Computed values

According to r2SCAN meta-GGA, an In atom (neighbours O at 2.02, 2.07, 2.09 and 2.13 Å; nearest metal In at 3.20 Å; 3.0 Å from the defect) at interstitial H (charge +1; as a hydroxyl; nearest metals Zn at 2.4 Å, In at 2.7 Å, In at 2.8 Å, In at 3.0 Å and In at 3.5 Å) in a-InZnO (In:Zn = 5:1) (remark: not checked against measurements; a learned potential made the glass; without the cell's charged background, about 0.2 eV higher per unit of positive charge; with the core hole its sign may differ) has an initial-state In 1s binding-energy shift (relative to its element's mean in the defect-free film) of 0.41 eV and an initial-state In 1s binding-energy shift (relative to the same atom without the defect) of 0.77 eV.
At the r2SCAN meta-GGA level, an In atom (bonded to 6 O; 3.94 Å from the defect) at interstitial H (charge -1; as a hydroxyl; nearest metals Ga at 2.4 Å, Ga at 2.4 Å, In at 3.0 Å, In at 3.0 Å and Zn at 3.3 Å) in amorphous In-Ga-Zn-O (In:Ga:Zn = 3:1:1) (remark: not checked against measurements; a learned potential made the glass; metals trap two of the electrons, and in HSE06 such forms are almost never as stable as charge +1; includes a lasting rearrangement of the glass; without the cell's charged background, about 0.2 eV higher per unit of positive charge; with the core hole its sign may differ) shows an initial-state In 1s binding-energy shift (relative to its element's mean in the defect-free film) of 0.32 eV and an initial-state In 1s binding-energy shift (relative to the same atom without the defect) of 0.15 eV.
At the r2SCAN meta-GGA level, an In atom (bonded to 6 O; 2.75 Å from the defect) at interstitial H (charge +1; as a hydroxyl; nearest metals In at 2.6 Å, In at 2.6 Å, In at 2.7 Å, In at 2.7 Å and In at 2.8 Å) in amorphous In-Ga-Zn-O (In:Ga:Zn = 5:1:3) (remark: not checked against measurements; a learned potential made the glass; without the cell's charged background, about 0.2 eV higher per unit of positive charge; with the core hole its sign may differ) shows an initial-state In 1s binding-energy shift (relative to its element's mean in the defect-free film) of -0.18 eV and an initial-state In 1s binding-energy shift (relative to the same atom without the defect) of 0.03 eV.
At the r2SCAN meta-GGA level, an In atom (bonded to 6 O; 3.49 Å from the defect) at an O vacancy holding two H (charge 0; as two H on metals; the missing O was bonded to 1 In, 2 Ga and 1 Zn; nearest metals Ga at 2.0 Å, Ga at 2.2 Å, In at 2.3 Å, Zn at 2.8 Å and Ga at 3.4 Å) in amorphous In-Ga-Zn-O (In:Ga:Zn = 2:3:1) (remark: not checked against measurements; a learned potential made the glass; with the core hole its sign may differ) shows an initial-state In 1s binding-energy shift (relative to its element's mean in the defect-free film) of -0.42 eV and an initial-state In 1s binding-energy shift (relative to the same atom without the defect) of -0.05 eV.
According to r2SCAN meta-GGA, an In atom (bonded to 6 O and 1 H; to 6 O without the defect; 1.96 Å from the defect) at interstitial H (charge -1; as H on metal; nearest metals Zn at 1.7 Å, Zn at 2.0 Å, In at 2.0 Å, In at 2.8 Å and Zn at 3.3 Å) in a-InZnO (In:Zn = 1:2) (remark: not checked against measurements; a learned potential made the glass; it may ionize in a larger cell; usually not the lowest form at this charge; without the cell's charged background, about 0.2 eV higher per unit of positive charge; with the core hole its sign may differ) has an initial-state In 1s binding-energy shift (relative to its element's mean in the defect-free film) of -0.20 eV and an initial-state In 1s binding-energy shift (relative to the same atom without the defect) of 0.10 eV.
According to r2SCAN meta-GGA, an In atom (bonded to 5 O; 2.90 Å from the defect) at an O vacancy (charge +2; the missing O was bonded to 1 Ga and 2 Zn; nearest metals Zn at 2.1 Å, Ga at 2.1 Å, Zn at 2.9 Å, In at 2.9 Å and Ga at 3.1 Å) in amorphous InGaZnO4 (cooled at 3 K/ps) (remark: not checked against measurements; a learned potential made the glass; includes a lasting rearrangement of the glass; without the cell's charged background, about 0.2 eV higher per unit of positive charge; with the core hole its sign may differ) has an initial-state In 1s binding-energy shift (relative to its element's mean in the defect-free film) of -0.24 eV and an initial-state In 1s binding-energy shift (relative to the same atom without the defect) of -0.28 eV.
According to r2SCAN meta-GGA, an In atom (bonded to 5 O; to 6 O without the defect; 2.51 Å from the defect) at an O vacancy holding one H (charge +1; as H on metal; the missing O was bonded to 3 In; nearest metals In at 2.1 Å, In at 2.3 Å, In at 2.5 Å, In at 3.1 Å and In at 3.2 Å) in amorphous In-Ga-Zn-O (In:Ga:Zn = 4:1:1) (remark: not checked against measurements; a learned potential made the glass; without the cell's charged background, about 0.2 eV higher per unit of positive charge; with the core hole its sign may differ) has an initial-state In 1s binding-energy shift (relative to its element's mean in the defect-free film) of -0.17 eV and an initial-state In 1s binding-energy shift (relative to the same atom without the defect) of 0.42 eV.
According to r2SCAN meta-GGA, an In atom (bonded to 5 O; 3.36 Å from the defect) at interstitial H (charge -1; as a hydroxyl; nearest metals In at 2.6 Å, In at 2.6 Å, Ga at 2.7 Å, In at 2.7 Å and Ga at 3.0 Å) in amorphous In-Ga-Zn-O (In:Ga:Zn = 3:2:1) (remark: not checked against measurements; a learned potential made the glass; it may ionize in a larger cell; metals trap two of the electrons, and in HSE06 such forms are almost never as stable as charge +1; without the cell's charged background, about 0.2 eV higher per unit of positive charge; with the core hole its sign may differ) has an initial-state In 1s binding-energy shift (relative to its element's mean in the defect-free film) of 0.26 eV and an initial-state In 1s binding-energy shift (relative to the same atom without the defect) of 0.10 eV.
According to r2SCAN meta-GGA, an In atom (bonded to 5 O; to 6 O without the defect; 2.36 Å from the defect) at an O vacancy holding one H (charge +1; as H on metal; the missing O was bonded to 4 In; nearest metals In at 1.9 Å, In at 2.4 Å, In at 2.4 Å, In at 2.8 Å and Zn at 3.5 Å) in amorphous In-Zn oxide (In:Zn = 2:1) (remark: not checked against measurements; a learned potential made the glass; without the cell's charged background, about 0.2 eV higher per unit of positive charge; with the core hole its sign may differ) has an initial-state In 1s binding-energy shift (relative to its element's mean in the defect-free film) of 0.16 eV and an initial-state In 1s binding-energy shift (relative to the same atom without the defect) of 0.32 eV.
According to r2SCAN meta-GGA, an In atom (bonded to 5 O; to 6 O without the defect; 2.54 Å from the defect) at an O vacancy (charge 0; the missing O was bonded to 4 In; nearest metals In at 2.0 Å, In at 2.2 Å, In at 2.5 Å, In at 2.5 Å and In at 3.4 Å) in am-In2O3 (remark: not checked against measurements; a learned potential made the glass; it may ionize in a larger cell; with the core hole its sign may differ) has an initial-state In 1s binding-energy shift (relative to its element's mean in the defect-free film) of 0.18 eV and an initial-state In 1s binding-energy shift (relative to the same atom without the defect) of 0.42 eV.
At the r2SCAN meta-GGA level, an In atom (bonded to 5 O; 3.69 Å from the defect) at an O vacancy holding one H (charge +1; as H on metal; the missing O was bonded to 4 Zn; nearest metals Zn at 1.9 Å, Zn at 2.0 Å, Zn at 2.1 Å, Zn at 2.1 Å and Zn at 3.5 Å) in a-InZnO (In:Zn = 1:5) (remark: not checked against measurements; a learned potential made the glass; without the cell's charged background, about 0.2 eV higher per unit of positive charge; with the core hole its sign may differ) shows an initial-state In 1s binding-energy shift (relative to its element's mean in the defect-free film) of 0.16 eV and an initial-state In 1s binding-energy shift (relative to the same atom without the defect) of 0.13 eV.
At the r2SCAN meta-GGA level, an In atom (bonded to 5 O; 3.64 Å from the defect) at an O vacancy holding one H (charge +1; as H on metal; the missing O was bonded to 3 In and 1 Zn; nearest metals In at 2.0 Å, In at 2.3 Å, Zn at 2.6 Å, In at 2.7 Å and In at 3.6 Å) in a-InZnO (In:Zn = 1:3) (remark: not checked against measurements; a learned potential made the glass; without the cell's charged background, about 0.2 eV higher per unit of positive charge; with the core hole its sign may differ) shows an initial-state In 1s binding-energy shift (relative to its element's mean in the defect-free film) of -0.08 eV and an initial-state In 1s binding-energy shift (relative to the same atom without the defect) of 0.06 eV.
At the r2SCAN meta-GGA level, an In atom (bonded to 6 O; 3.69 Å from the defect) at an O vacancy with one H 3.1 Å away (charge -1; as H on metal; the missing O was bonded to 4 In; the metals nearest to the vacant site are In at 1.7 Å, In at 1.9 Å, In at 2.2 Å, In at 3.1 Å and In at 3.7 Å) in amorphous In-Ga-Zn-O (In:Ga:Zn = 10:1:1) (remark: not checked against measurements; a learned potential made the glass; it may ionize in a larger cell; metals trap two of the electrons, and in HSE06 such forms are almost never as stable as charge +1; without the cell's charged background, about 0.2 eV higher per unit of positive charge; with the core hole its sign may differ) shows an initial-state In 1s binding-energy shift (relative to its element's mean in the defect-free film) of 0.21 eV and an initial-state In 1s binding-energy shift (relative to the same atom without the defect) of 0.03 eV.
At the r2SCAN meta-GGA level, an In atom (bonded to 6 O; to 7 O without the defect; 3.44 Å from the defect) at interstitial H (charge -1; as H on metal; nearest metals In at 1.8 Å, In at 2.2 Å, Ga at 2.7 Å, Zn at 2.8 Å and Ga at 2.9 Å) in amorphous In-Ga-Zn-O (In:Ga:Zn = 2:1:2) (remark: not checked against measurements; a learned potential made the glass; usually not the lowest form at this charge; without the cell's charged background, about 0.2 eV higher per unit of positive charge; with the core hole its sign may differ) shows an initial-state In 1s binding-energy shift (relative to its element's mean in the defect-free film) of -0.16 eV and an initial-state In 1s binding-energy shift (relative to the same atom without the defect) of -0.10 eV.
At the r2SCAN meta-GGA level, an In atom (bonded to 6 O; 3.81 Å from the defect) at interstitial H (charge -1; as H on metal; nearest metals Zn at 1.6 Å, In at 2.0 Å, Zn at 2.4 Å, Zn at 2.7 Å and Zn at 3.1 Å) in a-InZnO (In:Zn = 1:1) (remark: not checked against measurements; a learned potential made the glass; usually not the lowest form at this charge; includes a lasting rearrangement of the glass; without the cell's charged background, about 0.2 eV higher per unit of positive charge; with the core hole its sign may differ) shows an initial-state In 1s binding-energy shift (relative to its element's mean in the defect-free film) of -0.42 eV and an initial-state In 1s binding-energy shift (relative to the same atom without the defect) of -0.04 eV.
At the r2SCAN meta-GGA level, an In atom (bonded to 5 O; 3.66 Å from the defect) at an O vacancy (charge +2; the missing O was bonded to 4 Zn; nearest metals Zn at 1.9 Å, Zn at 2.2 Å, Zn at 2.4 Å, Zn at 2.7 Å and Zn at 2.9 Å) in amorphous In-Ga-Zn-O (In:Ga:Zn = 1:1:2) (remark: not checked against measurements; a learned potential made the glass; without the cell's charged background, about 0.2 eV higher per unit of positive charge; with the core hole its sign may differ) shows an initial-state In 1s binding-energy shift (relative to its element's mean in the defect-free film) of 0.07 eV and an initial-state In 1s binding-energy shift (relative to the same atom without the defect) of 0.08 eV.
At the r2SCAN meta-GGA level, an In atom (neighbours O at 2.08, 2.19, 2.20, 2.28, 2.29 and 2.48 Å; nearest metal Zn at 3.05 Å) in amorphous In-Ga-Zn-O (In:Ga:Zn = 2:1:3) (defect-free quenched configuration #6) (remark: not checked against measurements; a learned potential made the glass) shows an initial-state In 1s binding-energy shift (relative to its element's mean in the defect-free film) of 0.29 eV.
At the r2SCAN meta-GGA level, an In atom (bonded to 6 O; 2.55 Å from the defect) at interstitial H (charge -1; as a hydroxyl; nearest metals In at 2.5 Å, In at 2.5 Å, In at 2.8 Å, In at 3.0 Å and In at 3.3 Å) in a-InGaO (In:Ga = 3:1) (remark: not checked against measurements; a learned potential made the glass; it may ionize in a larger cell; metals trap two of the electrons, and in HSE06 such forms are almost never as stable as charge +1; includes a lasting rearrangement of the glass; without the cell's charged background, about 0.2 eV higher per unit of positive charge; with the core hole its sign may differ) shows an initial-state In 1s binding-energy shift (relative to its element's mean in the defect-free film) of 0.11 eV and an initial-state In 1s binding-energy shift (relative to the same atom without the defect) of -0.12 eV.
At the r2SCAN meta-GGA level, an In atom (bonded to 5 O; 3.94 Å from the defect) at an O vacancy (charge +2; the missing O was bonded to 1 In, 1 Ga and 2 Zn; nearest metals Ga at 2.0 Å, Zn at 2.1 Å, Zn at 2.5 Å, In at 2.7 Å and Ga at 3.5 Å) in amorphous In-Ga-Zn oxide (In:Ga:Zn = 1:3:2) (remark: not checked against measurements; a learned potential made the glass; includes a lasting rearrangement of the glass; without the cell's charged background, about 0.2 eV higher per unit of positive charge; with the core hole its sign may differ) shows an initial-state In 1s binding-energy shift (relative to its element's mean in the defect-free film) of 0.08 eV and an initial-state In 1s binding-energy shift (relative to the same atom without the defect) of 0.00 eV.
According to r2SCAN meta-GGA, an In atom (bonded to 5 O and 1 H; to 6 O without the defect; 2.06 Å from the defect) at an O vacancy holding two H (charge 0; as two H on metals; the missing O was bonded to 1 In and 2 Ga; nearest metals Ga at 1.9 Å, Ga at 2.0 Å, In at 2.5 Å, In at 3.1 Å and In at 3.3 Å) in a-InGaO (In:Ga = 2:1) (remark: not checked against measurements; a learned potential made the glass; with the core hole its sign may differ) has an initial-state In 1s binding-energy shift (relative to its element's mean in the defect-free film) of 0.42 eV and an initial-state In 1s binding-energy shift (relative to the same atom without the defect) of 0.06 eV.
At the r2SCAN meta-GGA level, an In atom (bonded to 5 O; to 6 O without the defect; 2.39 Å from the defect) at an O vacancy (charge 0; the missing O was bonded to 2 In and 2 Zn; nearest metals In at 1.7 Å, Zn at 1.7 Å, In at 2.4 Å, Zn at 2.7 Å and Zn at 3.1 Å) in amorphous In-Ga-Zn-O (In:Ga:Zn = 5:1:6) (remark: not checked against measurements; a learned potential made the glass; with the core hole its sign may differ) shows an initial-state In 1s binding-energy shift (relative to its element's mean in the defect-free film) of 0.17 eV and an initial-state In 1s binding-energy shift (relative to the same atom without the defect) of 0.17 eV.
According to r2SCAN meta-GGA, an In atom (with a share of the trapped electrons; neighbours O at 2.17, 2.18, 2.19 and 2.20 Å; H at 2.41 Å; nearest metal Ga at 2.71 Å; 2.07 Å from the defect) at an O vacancy with one H 2.3 Å away (charge -1; as H on metal; the missing O was bonded to 3 In and 1 Ga; the metals nearest to the vacant site are Ga at 1.8 Å, In at 2.1 Å, In at 2.3 Å, In at 2.7 Å and Zn at 3.0 Å) in amorphous In-Ga-Zn-O (In:Ga:Zn = 3:1:2) (remark: not checked against measurements; a learned potential made the glass; the structure isn't a minimum in HSE06; it may ionize in a larger cell; metals trap two of the electrons, and in HSE06 such forms are almost never as stable as charge +1; without the cell's charged background, about 0.2 eV higher per unit of positive charge; with the core hole its sign may differ) has an initial-state In 1s binding-energy shift (relative to its element's mean in the defect-free film) of -0.17 eV and an initial-state In 1s binding-energy shift (relative to the same atom without the defect) of 0.05 eV.
According to r2SCAN meta-GGA, an In atom (with a share of the trapped electrons; neighbours O at 2.18, 2.19, 2.19, 2.21 and 2.53 Å; nearest metal In at 2.86 Å; 3.7 Å from the defect) at interstitial H (charge -1; as a hydroxyl; nearest metals Ga at 2.5 Å, Ga at 2.6 Å, Ga at 2.8 Å, Ga at 3.0 Å and Ga at 3.2 Å) in a-InGaO (In:Ga = 1:5) (remark: not checked against measurements; a learned potential made the glass; metals trap two of the electrons, and in HSE06 such forms are almost never as stable as charge +1; includes a lasting rearrangement of the glass; without the cell's charged background, about 0.2 eV higher per unit of positive charge; with the core hole its sign may differ) has an initial-state In 1s binding-energy shift (relative to its element's mean in the defect-free film) of 0.17 eV and an initial-state In 1s binding-energy shift (relative to the same atom without the defect) of -0.01 eV.
At the r2SCAN meta-GGA level, an In atom (bonded to 4 O and 1 H; to 5 O without the defect; 2.12 Å from the defect) at an O vacancy holding one H (charge +1; as H on metal; the missing O was bonded to 2 In and 2 Ga; nearest metals Ga at 1.9 Å, In at 2.1 Å, In at 2.3 Å, Ga at 2.5 Å and Ga at 3.7 Å) in a-InGaO (In:Ga = 1:2) (remark: not checked against measurements; a learned potential made the glass; the structure isn't a minimum in HSE06; without the cell's charged background, about 0.2 eV higher per unit of positive charge; with the core hole its sign may differ) shows an initial-state In 1s binding-energy shift (relative to its element's mean in the defect-free film) of 0.29 eV and an initial-state In 1s binding-energy shift (relative to the same atom without the defect) of 0.02 eV.